trigonal KNbO₆W (P3) by r2SCAN → least principal strain coefficient in a field along the polar axis 0.2 pC/N, largest coupling of a shear thickness vibration 0.1 %, largest transverse coefficient e31,f of a clamped film 0.06 C/m², largest harvesting figure e31,f²/ε 0.0 GPa